Relaxed structures from a DFT study of the etch step (*N)2(*NH)SiF + HF(g) + HF(g) → (*N)(*NH)SiF2 + *NH + HF(g) (HF breaking the Si-N back bond (to *N), with a second HF as the proton's relay) on amorphous Si3N4 with 4.3 NH2 and 4.3 NH per nm²

They can include metastable forms, forms that only their symmetry keeps from distorting, and reference structures, such as a clean host or a free molecule. Many lattices were held, and may come from another functional. Learned potentials proposed many of the starting structures, and made any amorphous part.

A slab (3 F, 28 H, 45 N and 31 Si atoms), relaxed in r2SCAN+rVV10 with the first 39 atoms held:
107
Lattice="10.7284 0 0 0.5929 10.8538 0 0 0 25" pbc="T T F"
H 2.188 4.547 6
H 5.754 2.33 6.18
H 10.494 4.261 6.169
H 3.997 7.335 6.398
H 6.981 8.052 6.418
H 3.483 2.948 6.589
H 6.258 10.457 6.727
H 5.228 4.859 6.786
Si 1.007 4.577 6.898
H 1.956 8.568 7.009
H 10.335 1.802 7.179
N 3.734 6.919 7.282
Si 5.192 1.868 7.478
N 3.711 2.662 7.536
N 8.811 6.255 7.483
H 2.967 10.382 7.474
N 5.474 0.144 7.553
H 8.732 0.884 7.606
H 11.187 8.916 7.608
N 0.959 6.191 7.706
Si 7.428 7.49 7.714
N 8.138 0.096 7.828
Si 4.791 5.75 7.882
Si 2.231 7.385 7.867
N 10.335 8.554 8.019
N 1.193 3.546 8.275
Si 10.277 6.88 8.401
N 3.258 10.443 8.433
Si 10.619 2.415 8.501
N 6.178 6.616 8.522
Si 6.697 0.455 8.707
N 6.376 2.136 8.839
Si 2.889 3.427 8.774
Si 9.291 9.658 8.783
Si 8.696 4.95 8.914
N 7.897 8.588 8.904
N 9.094 3.269 8.985
N 3.942 4.813 9.137
N 2.371 7.853 9.543
Si 2.254 0.79 9.61
N 0.543 1.144 9.571
Si 3.489 9.257 9.629
N 9.799 5.965 9.784
Si 7.504 3.018 9.87
N 7.272 4.735 9.896
N 3.09 2.244 9.988
N 4.978 8.622 9.995
Si 6.636 8.915 10.038
Si 6.419 6.19 10.218
N 9.654 10.523 10.295
N 7.08 10.538 10.351
Si 3.896 5.11 10.812
N 3.46 10.58 10.805
Si 10.519 0.28 10.91
Si 1.957 7.077 11.101
N 7.004 7.592 11.109
N 5.002 6.276 11.247
N 2.277 5.357 11.254
Si 10.035 5.743 11.447
N 7.845 2.44 11.477
Si 8.432 10.351 11.475
Si 3.581 2.488 11.609
N 4.591 3.788 11.57
Si 4.713 7.938 11.615
N 0.962 9.685 11.607
N 11.104 7.061 11.747
N 10.544 4.118 11.813
N 3.034 8.006 12.14
N 10.482 1.361 12.285
Si 9.439 2.795 12.292
N 8.946 8.857 12.328
Si 4.313 10.661 12.297
H 5.037 4.058 12.435
Si 1.456 4.286 12.405
Si 10.617 8.576 12.402
N 4.651 1.332 12.493
N 8.722 6.018 12.502
Si 7.918 7.501 12.538
N 2.191 2.702 12.579
N 5.258 9.287 12.592
Si 6.62 1.83 12.835
N 7.506 0.384 12.88
Si 2.111 9.35 12.858
Si 1.241 1.408 13.249
H 8.595 5.302 13.219
F 6.38 3.366 13.336
N 2.905 10.819 13.329
H 5.8 9.127 13.439
H 4.352 1.595 13.452
H 8.035 10.661 13.707
N 9.034 3.291 13.902
N 1.636 5.001 13.948
N 0.818 8.805 13.872
N 7.044 7.656 14.029
H 1.336 5.955 14.085
H 6.466 6.869 14.305
F 6.246 1.475 14.543
H 8.294 2.874 14.451
H 9.87 3.322 14.482
H 0.895 8.151 14.638
H 1.474 4.429 14.765
H 7.621 7.917 14.82
N 0.813 1.872 14.852
H 4.975 2.009 15.198
H 0.081 1.31 15.272
F 4.048 2.234 15.292
H 1.618 1.872 15.472

A slab (3 F, 28 H, 45 N and 31 Si atoms), relaxed in r2SCAN+rVV10 with the first 39 atoms held:
107
Lattice="10.7284 0 0 0.5929 10.8538 0 0 0 25" pbc="T T F"
H 2.188 4.547 6
H 5.754 2.33 6.18
H 10.494 4.261 6.169
H 3.997 7.335 6.398
H 6.981 8.052 6.418
H 3.483 2.948 6.589
H 6.258 10.457 6.727
H 5.228 4.859 6.786
Si 1.007 4.577 6.898
H 1.956 8.568 7.009
H 10.335 1.802 7.179
N 3.734 6.919 7.282
Si 5.192 1.868 7.478
N 3.711 2.662 7.536
N 8.811 6.255 7.483
H 2.967 10.382 7.474
N 5.474 0.144 7.553
H 8.732 0.884 7.606
H 11.187 8.916 7.608
N 0.959 6.191 7.706
Si 7.428 7.49 7.714
N 8.138 0.096 7.828
Si 4.791 5.75 7.882
Si 2.231 7.385 7.867
N 10.335 8.554 8.019
N 1.193 3.546 8.275
Si 10.277 6.88 8.401
N 3.258 10.443 8.433
Si 10.619 2.415 8.501
N 6.178 6.616 8.522
Si 6.697 0.455 8.707
N 6.376 2.136 8.839
Si 2.889 3.427 8.774
Si 9.291 9.658 8.783
Si 8.696 4.95 8.914
N 7.897 8.588 8.904
N 9.094 3.269 8.985
N 3.942 4.813 9.137
N 2.371 7.853 9.543
N 0.527 1.111 9.524
Si 2.245 0.79 9.609
Si 3.474 9.259 9.629
Si 7.527 3.02 9.847
N 9.811 5.95 9.78
N 7.274 4.736 9.907
N 3.046 2.254 10.009
N 4.966 8.633 10.015
Si 6.633 8.922 10.044
Si 6.415 6.197 10.213
N 7.082 10.541 10.343
N 9.64 10.526 10.312
Si 3.916 5.089 10.827
N 3.355 10.544 10.816
Si 10.547 0.229 10.874
Si 1.939 7.084 11.104
N 7.024 7.586 11.088
N 2.303 5.373 11.287
N 5.009 6.274 11.252
N 8.1 2.52 11.409
Si 10.03 5.777 11.446
Si 8.397 10.432 11.501
Si 3.59 2.448 11.641
N 4.59 3.766 11.599
Si 4.675 7.93 11.625
N 0.922 9.651 11.633
N 10.608 4.189 11.848
N 11.075 7.079 11.752
Si 9.682 2.776 12.082
N 10.628 1.355 12.2
N 2.999 7.986 12.164
Si 4.235 10.628 12.302
N 4.505 1.209 12.351
H 5.081 4.014 12.447
Si 10.558 8.586 12.428
N 8.888 8.915 12.387
Si 1.508 4.32 12.456
N 8.748 6.062 12.544
Si 7.884 7.54 12.541
N 2.209 2.748 12.644
N 5.216 9.257 12.604
H 8.156 5.279 12.802
N 7.534 0.542 12.887
Si 2.058 9.312 12.892
Si 7.387 2.241 13.087
F 6.748 3.788 13.116
Si 1.307 1.396 13.276
H 4.79 1.466 13.294
N 2.847 10.758 13.386
H 5.684 9.096 13.491
H 7.96 10.819 13.703
N 8.974 2.803 13.786
N 0.758 8.772 13.901
N 6.965 7.6 14.013
N 1.461 4.939 14.066
H 8.936 3.728 14.208
H 1.118 5.888 14.165
H 6.354 6.81 14.199
H 9.563 2.204 14.389
F 6.451 2.008 14.5
H 2.347 4.854 14.556
H 0.819 8.108 14.658
H 7.53 7.759 14.839
N 0.729 1.784 14.861
H 5.348 3.161 14.918
F 4.618 3.738 15.074
H 1.039 2.684 15.213
H 0.885 1.066 15.557

A slab (3 F, 28 H, 45 N and 31 Si atoms), relaxed in r2SCAN+rVV10 with the first 39 atoms held:
107
Lattice="10.7284 0 0 0.5929 10.8538 0 0 0 25" pbc="T T F"
H 2.188 4.547 6
H 5.754 2.33 6.18
H 10.494 4.261 6.169
H 3.997 7.335 6.398
H 6.981 8.052 6.418
H 3.483 2.948 6.589
H 6.258 10.457 6.727
H 5.228 4.859 6.786
Si 1.007 4.577 6.898
H 1.956 8.568 7.009
H 10.335 1.802 7.179
N 3.734 6.919 7.282
Si 5.192 1.868 7.478
N 3.711 2.662 7.536
N 8.811 6.255 7.483
H 2.967 10.382 7.474
N 5.474 0.144 7.553
H 8.732 0.884 7.606
H 11.187 8.916 7.608
N 0.959 6.191 7.706
Si 7.428 7.49 7.714
N 8.138 0.096 7.828
Si 4.791 5.75 7.882
Si 2.231 7.385 7.867
N 10.335 8.554 8.019
N 1.193 3.546 8.275
Si 10.277 6.88 8.401
N 3.258 10.443 8.433
Si 10.619 2.415 8.501
N 6.178 6.616 8.522
Si 6.697 0.455 8.707
N 6.376 2.136 8.839
Si 2.889 3.427 8.774
Si 9.291 9.658 8.783
Si 8.696 4.95 8.914
N 7.897 8.588 8.904
N 9.094 3.269 8.985
N 3.942 4.813 9.137
N 2.371 7.853 9.543
Si 2.255 0.796 9.613
N 0.535 1.14 9.569
Si 3.485 9.256 9.631
Si 7.498 3.035 9.812
N 9.803 5.959 9.783
N 7.269 4.739 9.88
N 3.087 2.259 10.001
N 4.979 8.633 10.023
Si 6.64 8.91 10.045
Si 6.427 6.202 10.218
N 9.634 10.518 10.318
N 7.088 10.536 10.351
Si 3.918 5.094 10.824
N 3.421 10.563 10.799
Si 10.511 0.267 10.907
Si 1.957 7.066 11.105
N 7.042 7.585 11.093
N 5.011 6.277 11.243
N 2.292 5.342 11.265
N 7.775 2.448 11.419
Si 10.024 5.74 11.448
Si 8.419 10.319 11.519
Si 3.614 2.46 11.637
N 4.631 3.786 11.637
Si 4.705 7.932 11.636
N 0.949 9.675 11.612
N 10.528 4.106 11.809
N 11.099 7.052 11.756
N 3.029 7.992 12.148
N 4.694 1.281 12.328
N 10.453 1.356 12.276
Si 9.418 2.788 12.288
Si 4.339 10.682 12.254
Si 6.468 1.743 12.436
Si 1.45 4.268 12.399
Si 10.613 8.569 12.426
N 8.933 8.853 12.376
H 4.954 4.09 12.55
N 8.698 5.995 12.491
N 2.195 2.69 12.584
Si 7.898 7.483 12.567
N 5.27 9.281 12.6
Si 2.119 9.353 12.849
N 7.37 0.392 12.895
Si 1.237 1.395 13.237
H 8.612 5.286 13.222
N 2.918 10.822 13.308
H 5.499 9.126 13.575
F 6.293 2.768 13.668
H 7.774 10.698 13.726
N 8.954 3.297 13.866
N 1.606 4.985 13.946
N 0.834 8.807 13.877
H 4.395 1.537 14.041
N 7.018 7.494 14.036
H 1.334 5.951 14.063
H 8.21 2.825 14.358
H 9.764 3.381 14.474
H 6.893 6.624 14.531
H 0.908 8.179 14.664
H 7.068 8.27 14.681
N 0.758 1.844 14.83
H 1.374 4.426 14.755
F 4.303 1.475 15.01
H 10.706 1.309 15.196
H 5.178 0.21 15.341
F 6.341 10.3 15.366
H 1.521 1.794 15.497

A slab (3 F, 28 H, 45 N and 31 Si atoms), relaxed in r2SCAN+rVV10 with the first 39 atoms held:
107
Lattice="10.7284 0 0 0.5929 10.8538 0 0 0 25" pbc="T T F"
H 2.188 4.547 6
H 5.754 2.33 6.18
H 10.494 4.261 6.169
H 3.997 7.335 6.398
H 6.981 8.052 6.418
H 3.483 2.948 6.589
H 6.258 10.457 6.727
H 5.228 4.859 6.786
Si 1.007 4.577 6.898
H 1.956 8.568 7.009
H 10.335 1.802 7.179
N 3.734 6.919 7.282
Si 5.192 1.868 7.478
N 3.711 2.662 7.536
N 8.811 6.255 7.483
H 2.967 10.382 7.474
N 5.474 0.144 7.553
H 8.732 0.884 7.606
H 11.187 8.916 7.608
N 0.959 6.191 7.706
Si 7.428 7.49 7.714
N 8.138 0.096 7.828
Si 4.791 5.75 7.882
Si 2.231 7.385 7.867
N 10.335 8.554 8.019
N 1.193 3.546 8.275
Si 10.277 6.88 8.401
N 3.258 10.443 8.433
Si 10.619 2.415 8.501
N 6.178 6.616 8.522
Si 6.697 0.455 8.707
N 6.376 2.136 8.839
Si 2.889 3.427 8.774
Si 9.291 9.658 8.783
Si 8.696 4.95 8.914
N 7.897 8.588 8.904
N 9.094 3.269 8.985
N 3.942 4.813 9.137
N 2.371 7.853 9.543
Si 2.254 0.796 9.613
N 0.535 1.141 9.568
Si 3.481 9.259 9.634
Si 7.494 3.037 9.816
N 9.805 5.957 9.786
N 7.27 4.741 9.883
N 3.081 2.263 9.995
N 4.979 8.643 10.03
Si 6.642 8.91 10.044
Si 6.426 6.204 10.218
N 7.102 10.531 10.348
N 9.641 10.518 10.317
Si 3.916 5.098 10.823
N 3.403 10.56 10.805
Si 10.517 0.268 10.907
Si 1.957 7.068 11.107
N 7.047 7.585 11.091
N 5.009 6.283 11.24
N 2.29 5.343 11.264
N 7.755 2.452 11.432
Si 10.026 5.741 11.454
Si 8.428 10.313 11.517
Si 3.632 2.453 11.622
N 4.632 3.796 11.641
Si 4.704 7.937 11.639
N 0.951 9.679 11.62
N 10.526 4.107 11.828
N 11.101 7.053 11.763
N 4.727 1.259 12.199
N 3.029 7.991 12.152
Si 4.355 10.693 12.248
N 10.458 1.356 12.279
Si 9.416 2.782 12.294
Si 6.436 1.702 12.403
Si 1.46 4.261 12.398
Si 10.62 8.57 12.435
N 8.939 8.85 12.378
N 8.701 5.998 12.5
N 2.21 2.685 12.573
H 4.934 4.114 12.556
Si 7.897 7.485 12.566
N 5.272 9.279 12.609
N 7.373 0.386 12.895
Si 2.129 9.361 12.85
Si 1.255 1.398 13.233
H 8.599 5.282 13.22
N 2.937 10.827 13.317
H 5.409 9.124 13.601
F 6.221 2.686 13.718
H 7.753 10.671 13.706
N 8.932 3.278 13.873
N 1.642 4.974 13.948
N 0.843 8.814 13.883
N 7.012 7.484 14.036
H 1.385 5.945 14.064
H 8.225 2.744 14.357
H 9.742 3.372 14.48
H 7.004 6.631 14.577
H 7.009 8.287 14.648
H 5.019 2.247 14.726
H 0.927 8.178 14.663
N 0.767 1.859 14.823
H 1.383 4.419 14.753
H 10.737 1.3 15.199
F 6.104 10.362 15.327
H 5.039 0.326 15.411
F 4.477 1.839 15.391
H 1.534 1.839 15.487

A slab (2 F, 27 H, 45 N and 31 Si atoms), relaxed in r2SCAN+rVV10 with the first 39 atoms held:
105
Lattice="10.7284 0 0 0.5929 10.8538 0 0 0 25" pbc="T T F"
H 2.188 4.547 6
H 5.754 2.33 6.18
H 10.494 4.261 6.169
H 3.997 7.335 6.398
H 6.981 8.052 6.418
H 3.483 2.948 6.589
H 6.258 10.457 6.727
H 5.228 4.859 6.786
Si 1.007 4.577 6.898
H 1.956 8.568 7.009
H 10.335 1.802 7.179
N 3.734 6.919 7.282
Si 5.192 1.868 7.478
N 3.711 2.662 7.536
N 8.811 6.255 7.483
H 2.967 10.382 7.474
N 5.474 0.144 7.553
H 8.732 0.884 7.606
H 11.187 8.916 7.608
N 0.959 6.191 7.706
Si 7.428 7.49 7.714
N 8.138 0.096 7.828
Si 4.791 5.75 7.882
Si 2.231 7.385 7.867
N 10.335 8.554 8.019
N 1.193 3.546 8.275
Si 10.277 6.88 8.401
N 3.258 10.443 8.433
Si 10.619 2.415 8.501
N 6.178 6.616 8.522
Si 6.697 0.455 8.707
N 6.376 2.136 8.839
Si 2.889 3.427 8.774
Si 9.291 9.658 8.783
Si 8.696 4.95 8.914
N 7.897 8.588 8.904
N 9.094 3.269 8.985
N 3.942 4.813 9.137
N 2.371 7.853 9.543
N 0.528 1.11 9.521
Si 2.246 0.79 9.61
Si 3.475 9.26 9.63
Si 7.526 3.018 9.849
N 9.81 5.951 9.778
N 7.274 4.736 9.907
N 3.041 2.257 10.014
N 4.967 8.633 10.013
Si 6.635 8.924 10.044
Si 6.416 6.197 10.211
N 7.088 10.541 10.344
N 9.647 10.522 10.307
Si 3.923 5.083 10.83
N 3.357 10.544 10.818
Si 10.551 0.229 10.872
Si 1.945 7.08 11.104
N 7.018 7.587 11.092
N 2.31 5.367 11.296
N 5.011 6.272 11.252
N 8.089 2.517 11.412
Si 10.029 5.773 11.441
Si 8.408 10.429 11.498
Si 3.599 2.446 11.643
N 4.6 3.76 11.594
Si 4.681 7.93 11.624
N 0.926 9.651 11.632
N 11.08 7.073 11.749
N 10.601 4.179 11.832
Si 9.67 2.768 12.084
N 10.635 1.358 12.197
N 3.003 7.984 12.164
N 4.511 1.206 12.347
Si 4.239 10.629 12.305
H 5.199 3.976 12.379
Si 1.494 4.314 12.446
Si 10.566 8.581 12.422
N 8.898 8.905 12.374
N 8.752 6.057 12.543
Si 7.891 7.538 12.535
N 5.213 9.255 12.609
N 2.22 2.756 12.655
H 8.155 5.273 12.791
N 7.571 0.532 12.883
Si 2.062 9.312 12.89
Si 7.373 2.232 13.107
F 6.77 3.81 13.123
Si 1.31 1.398 13.276
H 4.85 1.462 13.274
N 2.848 10.76 13.387
H 5.716 9.106 13.479
H 8.006 10.807 13.7
N 8.973 2.795 13.789
N 0.764 8.766 13.898
N 6.98 7.613 14.013
N 1.371 4.95 14.054
H 0.905 5.849 14.113
H 8.932 3.717 14.216
H 6.358 6.832 14.195
F 6.423 1.981 14.447
H 9.555 2.189 14.39
H 2.254 5.018 14.548
H 0.833 8.094 14.648
H 7.56 7.748 14.833
N 0.737 1.782 14.863
H 0.996 2.706 15.195
H 0.932 1.086 15.57

A slab (1 F, 26 H, 45 N and 31 Si atoms), relaxed in r2SCAN+rVV10 with the first 39 atoms held:
103
Lattice="10.7284 0 0 0.5929 10.8538 0 0 0 25" pbc="T T F"
H 2.188 4.547 6
H 5.754 2.33 6.18
H 10.494 4.261 6.169
H 3.997 7.335 6.398
H 6.981 8.052 6.418
H 3.483 2.948 6.589
H 6.258 10.457 6.727
H 5.228 4.859 6.786
Si 1.007 4.577 6.898
H 1.956 8.568 7.009
H 10.335 1.802 7.179
N 3.734 6.919 7.282
Si 5.192 1.868 7.478
N 3.711 2.662 7.536
N 8.811 6.255 7.483
H 2.967 10.382 7.474
N 5.474 0.144 7.553
H 8.732 0.884 7.606
H 11.187 8.916 7.608
N 0.959 6.191 7.706
Si 7.428 7.49 7.714
N 8.138 0.096 7.828
Si 4.791 5.75 7.882
Si 2.231 7.385 7.867
N 10.335 8.554 8.019
N 1.193 3.546 8.275
Si 10.277 6.88 8.401
N 3.258 10.443 8.433
Si 10.619 2.415 8.501
N 6.178 6.616 8.522
Si 6.697 0.455 8.707
N 6.376 2.136 8.839
Si 2.889 3.427 8.774
Si 9.291 9.658 8.783
Si 8.696 4.95 8.914
N 7.897 8.588 8.904
N 9.094 3.269 8.985
N 3.942 4.813 9.137
N 2.371 7.853 9.543
Si 2.26 0.795 9.619
N 0.539 1.141 9.567
Si 3.483 9.26 9.628
Si 7.495 3.032 9.822
N 9.802 5.96 9.783
N 7.271 4.74 9.887
N 3.079 2.266 10.002
N 4.977 8.626 9.998
Si 6.636 8.917 10.039
Si 6.425 6.201 10.217
N 7.103 10.531 10.345
N 9.644 10.518 10.315
Si 3.919 5.093 10.825
N 3.419 10.555 10.807
Si 10.517 0.276 10.904
Si 1.962 7.067 11.097
N 7.031 7.592 11.1
N 5.011 6.281 11.248
N 2.294 5.343 11.267
N 7.762 2.442 11.432
Si 10.038 5.742 11.447
Si 8.429 10.325 11.512
Si 3.634 2.45 11.634
N 4.63 3.794 11.644
Si 4.699 7.943 11.614
N 0.961 9.691 11.618
N 11.107 7.059 11.739
N 10.531 4.105 11.806
N 3.031 7.988 12.147
N 4.731 1.261 12.209
N 10.452 1.364 12.274
Si 9.413 2.791 12.286
Si 4.364 10.699 12.262
Si 6.436 1.726 12.449
Si 1.451 4.262 12.394
Si 10.637 8.57 12.419
N 8.959 8.858 12.374
N 8.721 6.015 12.497
Si 7.923 7.498 12.542
N 2.205 2.689 12.586
H 4.965 4.085 12.556
N 5.257 9.277 12.587
Si 2.136 9.365 12.846
N 7.367 0.38 12.896
Si 1.244 1.395 13.236
H 8.595 5.295 13.21
N 2.935 10.834 13.317
H 5.754 9.109 13.458
F 6.265 2.72 13.708
H 7.816 10.662 13.717
N 8.945 3.319 13.854
N 1.492 5.01 13.942
N 0.855 8.794 13.875
H 1.826 5.959 14.024
N 7.04 7.638 14.034
H 6.443 6.853 14.273
H 8.212 2.851 14.365
H 9.74 3.513 14.455
H 0.947 8.102 14.606
H 1.715 4.447 14.748
N 0.732 1.807 14.828
H 7.638 7.827 14.831
H 10.587 1.375 15.104
H 1.424 1.622 15.545

A slab (1 F, 26 H, 45 N and 31 Si atoms), relaxed in r2SCAN+rVV10 with the first 39 atoms held:
103
Lattice="10.7284 0 0 0.5929 10.8538 0 0 0 25" pbc="T T F"
H 2.188 4.547 6
H 5.754 2.33 6.18
H 10.494 4.261 6.169
H 3.997 7.335 6.398
H 6.981 8.052 6.418
H 3.483 2.948 6.589
H 6.258 10.457 6.727
H 5.228 4.859 6.786
Si 1.007 4.577 6.898
H 1.956 8.568 7.009
H 10.335 1.802 7.179
N 3.734 6.919 7.282
Si 5.192 1.868 7.478
N 3.711 2.662 7.536
N 8.811 6.255 7.483
H 2.967 10.382 7.474
N 5.474 0.144 7.553
H 8.732 0.884 7.606
H 11.187 8.916 7.608
N 0.959 6.191 7.706
Si 7.428 7.49 7.714
N 8.138 0.096 7.828
Si 4.791 5.75 7.882
Si 2.231 7.385 7.867
N 10.335 8.554 8.019
N 1.193 3.546 8.275
Si 10.277 6.88 8.401
N 3.258 10.443 8.433
Si 10.619 2.415 8.501
N 6.178 6.616 8.522
Si 6.697 0.455 8.707
N 6.376 2.136 8.839
Si 2.889 3.427 8.774
Si 9.291 9.658 8.783
Si 8.696 4.95 8.914
N 7.897 8.588 8.904
N 9.094 3.269 8.985
N 3.942 4.813 9.137
N 2.371 7.853 9.543
Si 2.26 0.795 9.619
N 0.538 1.141 9.567
Si 3.483 9.26 9.628
Si 7.495 3.032 9.822
N 9.801 5.96 9.783
N 7.271 4.74 9.886
N 3.078 2.266 10.002
N 4.977 8.625 9.997
Si 6.636 8.916 10.039
Si 6.425 6.201 10.217
N 7.102 10.531 10.345
N 9.644 10.517 10.315
Si 3.918 5.093 10.825
N 3.419 10.555 10.807
Si 10.517 0.275 10.905
Si 1.961 7.066 11.096
N 7.032 7.592 11.1
N 5.011 6.281 11.247
N 2.293 5.343 11.264
N 7.762 2.442 11.433
Si 10.037 5.742 11.447
Si 8.429 10.324 11.512
Si 3.633 2.451 11.635
N 4.629 3.795 11.644
Si 4.698 7.943 11.614
N 0.96 9.69 11.618
N 11.107 7.058 11.74
N 10.532 4.106 11.807
N 3.03 7.988 12.146
N 4.731 1.261 12.209
N 10.453 1.364 12.274
Si 9.413 2.791 12.287
Si 4.364 10.699 12.261
Si 6.436 1.725 12.449
Si 1.451 4.263 12.394
Si 10.637 8.57 12.419
N 8.959 8.857 12.374
N 8.721 6.015 12.498
Si 7.922 7.498 12.542
N 2.206 2.69 12.588
H 4.965 4.086 12.556
N 5.256 9.277 12.587
Si 2.136 9.365 12.847
N 7.367 0.379 12.896
Si 1.244 1.395 13.236
H 8.595 5.296 13.212
N 2.935 10.834 13.317
H 5.754 9.109 13.457
F 6.265 2.719 13.708
H 7.819 10.663 13.718
N 8.946 3.318 13.855
N 1.495 5.014 13.94
N 0.855 8.795 13.876
H 1.812 5.97 14.009
N 7.038 7.637 14.033
H 6.431 6.858 14.266
H 8.213 2.849 14.365
H 9.741 3.508 14.456
H 0.947 8.104 14.608
H 1.749 4.461 14.744
N 0.732 1.807 14.829
H 7.634 7.818 14.833
H 10.595 1.366 15.113
H 1.431 1.639 15.543

A slab (3 F, 28 H, 45 N and 31 Si atoms), relaxed in r2SCAN+rVV10 with the first 39 atoms held:
107
Lattice="10.7284 0 0 0.5929 10.8538 0 0 0 25" pbc="T T F"
H 2.188 4.547 6
H 5.754 2.33 6.18
H 10.494 4.261 6.169
H 3.997 7.335 6.398
H 6.981 8.052 6.418
H 3.483 2.948 6.589
H 6.258 10.457 6.727
H 5.228 4.859 6.786
Si 1.007 4.577 6.898
H 1.956 8.568 7.009
H 10.335 1.802 7.179
N 3.734 6.919 7.282
Si 5.192 1.868 7.478
N 3.711 2.662 7.536
N 8.811 6.255 7.483
H 2.967 10.382 7.474
N 5.474 0.144 7.553
H 8.732 0.884 7.606
H 11.187 8.916 7.608
N 0.959 6.191 7.706
Si 7.428 7.49 7.714
N 8.138 0.096 7.828
Si 4.791 5.75 7.882
Si 2.231 7.385 7.867
N 10.335 8.554 8.019
N 1.193 3.546 8.275
Si 10.277 6.88 8.401
N 3.258 10.443 8.433
Si 10.619 2.415 8.501
N 6.178 6.616 8.522
Si 6.697 0.455 8.707
N 6.376 2.136 8.839
Si 2.889 3.427 8.774
Si 9.291 9.658 8.783
Si 8.696 4.95 8.914
N 7.897 8.588 8.904
N 9.094 3.269 8.985
N 3.942 4.813 9.137
N 2.371 7.853 9.543
Si 2.265 0.8 9.612
N 0.544 1.143 9.56
Si 3.477 9.261 9.635
Si 7.494 3.039 9.809
N 9.804 5.944 9.791
N 7.267 4.741 9.879
N 3.088 2.265 9.995
N 4.977 8.65 10.028
Si 6.639 8.915 10.039
Si 6.423 6.205 10.221
N 7.1 10.536 10.342
N 9.642 10.537 10.306
Si 3.916 5.095 10.825
N 3.407 10.564 10.807
Si 10.532 0.256 10.887
Si 1.951 7.071 11.107
N 7.028 7.598 11.093
N 5.002 6.286 11.233
N 2.292 5.344 11.284
N 7.779 2.454 11.425
Si 10 5.76 11.471
Si 8.426 10.343 11.504
Si 3.63 2.464 11.628
N 4.639 3.798 11.641
Si 4.709 7.939 11.635
N 0.959 9.673 11.599
N 11.084 7.072 11.724
N 10.481 4.118 11.907
N 4.719 1.266 12.208
Si 9.427 2.739 12.221
N 3.029 7.988 12.157
N 10.475 1.342 12.26
Si 4.352 10.7 12.257
Si 6.415 1.747 12.439
Si 1.444 4.295 12.435
Si 10.61 8.579 12.413
N 8.932 8.886 12.357
N 8.67 6.029 12.496
N 2.194 2.708 12.555
H 4.956 4.1 12.559
Si 7.882 7.525 12.566
N 5.267 9.283 12.621
Si 2.118 9.357 12.846
N 7.369 0.416 12.895
Si 1.279 1.409 13.226
N 2.923 10.826 13.316
H 8.683 5.557 13.407
H 5.386 9.063 13.604
F 6.29 2.768 13.672
H 7.726 10.655 13.664
N 1.533 5.072 13.94
N 0.827 8.814 13.868
N 8.985 2.864 13.979
H 2.04 5.942 13.995
N 7.018 7.521 14.05
H 8.401 2.067 14.23
H 8.521 3.749 14.348
H 9.891 2.73 14.494
H 7.175 6.667 14.589
H 0.892 8.142 14.621
H 0.851 4.979 14.69
H 7.143 8.313 14.666
N 0.778 1.909 14.803
F 8.184 5.067 15.044
H 1.434 2.517 15.283
H 0.49 1.17 15.435
H 9.364 5.02 15.669
F 10.301 4.875 16.021

A slab (3 F, 28 H, 45 N and 31 Si atoms), relaxed in r2SCAN+rVV10 with the first 39 atoms held:
107
Lattice="10.7284 0 0 0.5929 10.8538 0 0 0 25" pbc="T T F"
H 2.188 4.547 6
H 5.754 2.33 6.18
H 10.494 4.261 6.169
H 3.997 7.335 6.398
H 6.981 8.052 6.418
H 3.483 2.948 6.589
H 6.258 10.457 6.727
H 5.228 4.859 6.786
Si 1.007 4.577 6.898
H 1.956 8.568 7.009
H 10.335 1.802 7.179
N 3.734 6.919 7.282
Si 5.192 1.868 7.478
N 3.711 2.662 7.536
N 8.811 6.255 7.483
H 2.967 10.382 7.474
N 5.474 0.144 7.553
H 8.732 0.884 7.606
H 11.187 8.916 7.608
N 0.959 6.191 7.706
Si 7.428 7.49 7.714
N 8.138 0.096 7.828
Si 4.791 5.75 7.882
Si 2.231 7.385 7.867
N 10.335 8.554 8.019
N 1.193 3.546 8.275
Si 10.277 6.88 8.401
N 3.258 10.443 8.433
Si 10.619 2.415 8.501
N 6.178 6.616 8.522
Si 6.697 0.455 8.707
N 6.376 2.136 8.839
Si 2.889 3.427 8.774
Si 9.291 9.658 8.783
Si 8.696 4.95 8.914
N 7.897 8.588 8.904
N 9.094 3.269 8.985
N 3.942 4.813 9.137
N 2.371 7.853 9.543
Si 2.258 0.798 9.617
N 0.539 1.148 9.565
Si 3.481 9.261 9.639
Si 7.493 3.036 9.827
N 9.803 5.949 9.783
N 7.268 4.744 9.881
N 3.086 2.263 9.995
Si 6.642 8.909 10.047
N 4.979 8.652 10.061
Si 6.421 6.201 10.215
N 9.64 10.524 10.306
N 7.1 10.528 10.357
Si 3.933 5.08 10.827
N 3.401 10.559 10.812
Si 10.505 0.295 10.898
Si 1.97 7.046 11.088
N 7.045 7.581 11.099
N 5.006 6.284 11.224
N 2.313 5.332 11.281
N 7.756 2.473 11.444
Si 10.043 5.734 11.45
Si 8.428 10.309 11.511
Si 3.649 2.444 11.625
N 4.649 3.786 11.649
N 0.949 9.712 11.616
N 11.108 7.061 11.687
Si 4.676 7.923 11.655
N 10.537 4.106 11.837
N 3.002 7.988 12.138
N 4.739 1.239 12.183
N 10.448 1.368 12.276
Si 9.402 2.793 12.301
Si 10.637 8.554 12.348
N 8.975 8.841 12.329
Si 4.36 10.689 12.258
Si 1.46 4.264 12.405
Si 6.442 1.701 12.455
N 8.738 6.011 12.52
Si 7.939 7.491 12.528
N 2.218 2.683 12.568
H 4.962 4.092 12.567
N 5.23 9.241 12.679
Si 2.131 9.365 12.819
N 7.316 0.313 12.886
Si 1.25 1.41 13.234
H 8.618 5.275 13.222
N 2.926 10.82 13.323
F 6.26 2.666 13.732
H 5.108 9.049 13.672
H 7.796 0.15 13.765
N 8.927 3.295 13.876
N 1.495 5.095 13.917
N 0.834 8.749 13.863
H 2.372 5.571 14.111
N 7.114 7.529 14.09
H 5.721 6.922 14.207
H 8.097 2.922 14.312
F 4.764 6.623 14.264
H 0.997 7.916 14.423
H 7.034 8.48 14.44
H 9.706 3.264 14.528
H 10.723 9.762 14.638
H 1.232 4.542 14.725
N 0.726 1.866 14.807
H 7.669 7.016 14.771
F 10.091 10.423 15.077
H 10.717 1.259 15.165
H 1.472 1.907 15.493
